Simulation summary

Q: What does DFT-r2SCAN give for Ca2C in P4/mmm?
A: The E$_f$ is -0.1 eV per atom.

Task: estimate the r²SCAN+U result for Na$_3$NpBr$_6$ in P2$_1$/c.
Answer: volume per atom 31 Å³/atom

Q: What does DFT-r2SCAN give for D019 PuGa$_3$?
A: The electron occupation of the 6d subshell per plutonium atom is 2.7, the barycentre of the filled part of the Pu 6d band referenced to the Fermi energy is -2.86 eV, the electron occupation of the 5f subshell per plutonium atom is 5.4, the barycentre of the filled part of the Pu 5f band referenced to the Fermi energy is -0.85 eV, the electron occupation of the 4s subshell per gallium atom is 1.0 and the barycentre of the filled part of the Ga 4s band referenced to the Fermi energy is -5.89 eV.

Q: What does DFT-r2SCAN give for AuGa in Cmcm?
A: The interband ε$_2$ at 3 eV is 17 and the interband ε$_2$ at 5 eV is 5.2.